DFT results

Calculations on ZB AlN containing 25% lutetium (cation basis) (cell and ions relaxed to zero stress, single Al₃₆Lu₁₂N₄₈ SQS cell) with DFT-LDA (remark: not checked against measurements) yield a cell length a of 4.513 Å. With DFT-LDA, we obtain for rutile TiO2 with 2 La for Ti and 1 O vacancy in 8 formula units (lowest arrangement found, (110) film clamped to the lattice of SnO2, space group P1, the ideal rutile cell's axes a ≤ b) (remark: not checked against measurements; the rutile cell is probably only metastable; the rutile cell is partly reconstructed; for one orientation of the dopants) an a-axis length of 4.751 Å, a lattice parameter b of 4.940 Å, a c lattice parameter of 3.222 Å, a unit-cell volume per formula unit (V/Z) of 36.51 Å^3 and a maximum deviation of the cell angles from 90° of 13.8 degrees. Calculations on wurtzite Zn₀.₆₇Mg₀.₃₃O doped with Li on 8.33% of cation sites and charge-compensated by vacancies on 4.17% of the O sites (cell and ions relaxed to zero stress, single Zn₂₈Mg₁₆Li₄O₄₆ SQS cell) with DFT-LDA (remark: not checked against measurements) yield a cell length a of 3.217 Å and a c-axis lattice constant of 5.102 Å. With r2SCAN meta-GGA, we obtain for ZnO:Mg (50 cat%), layered hexagonal structure with the layers fixed flat (+2% biaxial strain relative to the wurtzite phase's (0001) plane, one Zn₂₄Mg₂₄O₄₈ SQS cell) (remark: not checked against measurements) a cell length a of 3.319 Å and a c-axis lattice constant of 4.498 Å. With DFT (PBEsol), we obtain for calcium and vanadium co-doped AlN, rocksalt phase, at 8.33% and 4.17% of the cation sites, respectively (cell and ions relaxed to zero stress, single Al₄₂Ca₄V₂N₄₈ SQS cell) (remark: not checked against measurements) a cell length a of 4.129 Å. Calculations on Ga₀.₇₅Sc₀.₂₅N:B (12.5 cat%), layered hexagonal structure with the layers fixed flat (cell and ions relaxed to zero stress, single Ga₃₀Sc₁₂B₆N₄₈ SQS cell) with r2SCAN+rVV10 (remark: not checked against measurements) yield a cell length a of 3.300 Å and a c-axis lattice constant of 4.773 Å. With r2SCAN meta-GGA, we obtain for polar orthorhombic (Pca21) Hf₀.₅Zr₀.₅O₂ with Ga on 6.25% of the cation sites and compensating vacancies on 1.56% of the O sites ((111) film, εxx = εyy = +1%, single SQS cell (Hf₁₅Zr₁₅Ga₂O₆₃)) (remark: not checked against measurements) a cell length a of 5.290 Å, a lattice constant b of 5.052 Å and a c-axis lattice constant of 5.084 Å. With r2SCAN meta-GGA, we obtain for rock salt AlN with Zn on 8.33% of the cation sites and Si on 8.33% of the cation sites (stress-free, one quasi-random Al40Zn4Si4N48 cell) (remark: not checked against measurements) a cell length a of 4.050 Å. Calculations on wurtzite Al₀.₈₃₃Ca₀.₀₈₃Si₀.₀₈₃N, 180° domain wall, (101̄0) wall plane (zigzag inversion domain boundary (IDB*), single random configuration of 216 sites) with r2SCAN+rVV10 yield an a_single-domain of 3.140 Å and a single-domain lattice constant c of 5.033 Å. Calculations on W in Pm-3n with r2SCAN meta-GGA yield a cell length a of 5.054 Å. In experiments on it, a = 5.048 Å (A15, 293 K). With r2SCAN+rVV10, we obtain for ZnO with the flat-layer hexagonal structure, held unbuckled (epitaxially strained to the (0001) plane of the wurtzite phase at -1% biaxial strain) (remark: not checked against measurements) a cell length a of 3.193 Å and a c-axis lattice constant of 4.905 Å. Calculations on wz-AlN with a cation-site In concentration of 33.3% ((0001) film, εxx = εyy = +2%, single SQS cell (Al₃₂In₁₆N₄₈)) with DFT (PBEsol) (remark: not checked against measurements) yield a cell length a of 3.311 Å and a c-axis lattice constant of 5.167 Å. With DFT (PBEsol), we obtain for wz-Al₀.₆₇Sc₀.₃₃N with a cation-site Gd concentration of 12.5% (cell and ions relaxed to zero stress, single Al₂₆Sc₁₆Gd₆N₄₈ SQS cell) (remark: not checked against measurements) a cell length a of 3.372 Å and a c-axis lattice constant of 5.008 Å. With DFT-LDA, we obtain for the perovskite compound LaScO₃ (coherent (001) layer, biaxial misfit strain um = 0%, Pnma phase, pseudo-cubic axes ordered a ≤ b) (remark: not checked against measurements) an a-axis length of 3.993 Å, a lattice parameter b of 3.993 Å, a c lattice parameter of 3.997 Å, a unit-cell volume per formula unit (V/Z) of 63.71 Å^3, an average cation–anion–cation bond angle between linked octahedra of 148.4 degrees and a maximum deviation of the cell angles from 90° of 1.2 degrees. With r2SCAN+rVV10, we obtain for wz-Al₀.₆₇Sc₀.₃₃N with a cation-site La concentration of 16.7% ((0001) film, εxx = εyy = -1%, single SQS cell (Al₂₄Sc₁₆La₈N₄₈)) (remark: not checked against measurements) a cell length a of 3.383 Å and a c-axis lattice constant of 5.218 Å. Calculations on Ce-alloyed polar Pca2₁ ZrO₂ with Ce on 6.25% of cation sites ((001) film, εxx = εyy = +1%, single SQS cell (Zr₃₀Ce₂O₆₄)) with r2SCAN meta-GGA (remark: not checked against measurements) yield a cell length a of 5.358 Å, a lattice constant b of 5.149 Å and a c-axis lattice constant of 5.095 Å. With r2SCAN+rVV10, we obtain for an (010)-oriented 180° domain boundary in polar orthorhombic Hf₀.₇₅₀Zr₀.₂₅₀O₂, space group Pca2_1 (tetragonal mode unchanged in sign across the wall, no offset between polar layers, one random occupation of a 216-site cell) an a_single-domain of 5.241 Å, a lattice constant b (of a single domain) of 5.028 Å and a single-domain lattice constant c of 5.053 Å. With r2SCAN+rVV10, we obtain for layered hexagonal (held flat) Al0.67Sc0.33N with Ga on 8.33% of the cation sites (clamped to the wurtzite phase's (0001) plane at +3% biaxial strain, one quasi-random Al28Sc16Ga4N48 cell) (remark: not checked against measurements) a cell length a of 3.364 Å and a c-axis lattice constant of 4.390 Å. With r2SCAN meta-GGA, we obtain for wz-GaN with Zr and compensating vacancies on 6.25% and 2.08% of the cation lattice sites, respectively (cell and ions relaxed to zero stress, single Ga₄₄Zr₃N₄₈ SQS cell) (remark: not checked against measurements) a cell length a of 3.214 Å and a c-axis lattice constant of 5.204 Å. Calculations on wurtzite AlN with Zn on 8.33% of the cation sites and Zr on 8.33% of the cation sites ((0001) film at +2% biaxial strain, one quasi-random Al40Zn4Zr4N48 cell) with r2SCAN+rVV10 (remark: not checked against measurements) yield a cell length a of 3.228 Å and a c-axis lattice constant of 4.936 Å. Calculations on polar orthorhombic (Pca21) HfO2 with uncompensated vacancies on 1.56% of the O sites ((001) film at -2% biaxial strain, Hf32O63 cell) with DFT-LDA (remark: not checked against measurements) yield a cell length a of 5.078 Å, a lattice constant b of 4.877 Å and a c-axis lattice constant of 5.061 Å. Calculations on zb-GaN:Ti with Ti on 12.5% of cation sites and compensating cation vacancies on 4.17% (cell and ions relaxed to zero stress, single Ga₄₀Ti₆N₄₈ SQS cell) with r2SCAN meta-GGA (remark: not checked against measurements) yield a cell length a of 4.514 Å. Calculations on cation-deficient rocksalt GaN with 12.5% Zr and 4.17% compensating vacancies on the cation sublattice (cell and ions relaxed to zero stress, single Ga₄₀Zr₆N₄₈ SQS cell) with r2SCAN meta-GGA (remark: not checked against measurements) yield a cell length a of 4.291 Å. With r2SCAN+rVV10, we obtain for rutile TiO₂ ((101) layer lattice-matched to MoO₂ by in-plane strain, P1 symmetry, axes labeled as in ideal rutile) (remark: not checked against measurements) an a-axis length of 4.635 Å, a lattice parameter b of 4.848 Å, a c lattice parameter of 2.924 Å, a unit-cell volume per formula unit (V/Z) of 32.82 Å^3 and a maximum deviation of the cell angles from 90° of 2.5 degrees. With DFT (PBEsol), we obtain for wurtzite AlN with Mg on 12.5% of the cation sites and Ti on 12.5% of the cation sites (stress-free, one quasi-random Al36Mg6Ti6N48 cell) (remark: not checked against measurements) a cell length a of 3.178 Å and a c-axis lattice constant of 4.986 Å. Calculations on layered hexagonal (held flat) Al0.75Sc0.25N with La on 8.33% of the cation sites (stress-free, one quasi-random Al32Sc12La4N48 cell) with r2SCAN meta-GGA (remark: not checked against measurements) yield a cell length a of 3.497 Å and a c-axis lattice constant of 4.378 Å. Calculations on zinc and zirconium co-doped AlN, rocksalt phase, at 4.17% and 4.17% of the cation sites, respectively (cell and ions relaxed to zero stress, single Al₄₄Zn₂Zr₂N₄₈ SQS cell) with DFT (PBEsol) (remark: not checked against measurements) yield a cell length a of 4.091 Å. Calculations on TiO₂:Al,P (rutile, 1 Al_Ti + 1 P_Ti in 16 f.u.) (lowest-energy configuration found, relaxed to zero stress, space group P1, parent rutile axes with a ≤ b) with DFT-LDA (remark: not checked against measurements; the rutile cell can't hold a distortion that may lower it) yield an a-axis length of 4.567 Å, a lattice parameter b of 4.583 Å, a c lattice parameter of 2.901 Å, a unit-cell volume per formula unit (V/Z) of 30.36 Å^3 and a maximum deviation of the cell angles from 90° of 0.6 degrees. With r2SCAN+rVV10, we obtain for polar orthorhombic (Pca21) HfO₂ with Tm on 12.5% of the cation sites and compensating vacancies on 3.12% of the O sites (cell and ions relaxed to zero stress, single Hf₂₈Tm₄O₆₂ SQS cell) (remark: not checked against measurements) a cell length a of 5.237 Å, a lattice constant b of 5.051 Å and a c-axis lattice constant of 5.101 Å. With DFT-LDA, we obtain for magnesium and hafnium co-doped GaN, rocksalt phase, at 4.17% and 4.17% of the cation sites, respectively (cell and ions relaxed to zero stress, single Ga₄₄Mg₂Hf₂N₄₈ SQS cell) (remark: not checked against measurements) a cell length a of 4.206 Å. Calculations on wz-Al₀.₆₇Sc₀.₃₃N with a cation-site Y concentration of 4.17% (cell and ions relaxed to zero stress, single Al₃₀Sc₁₆Y₂N₄₈ SQS cell) with HSE06 hybrid DFT (remark: not checked against measurements) yield a cell length a of 3.297 Å and a c-axis lattice constant of 5.002 Å. Calculations on La,Ta-codoped polar orthorhombic ZrO₂ (Pca2₁) with 6.25% La and 6.25% Ta on the cation sites ((001) film, εxx = εyy = 0%, single SQS cell (Zr₂₈La₂Ta₂O₆₄)) with r2SCAN+rVV10 (remark: not checked against measurements) yield a cell length a of 5.290 Å, a lattice constant b of 5.097 Å and a c-axis lattice constant of 5.116 Å.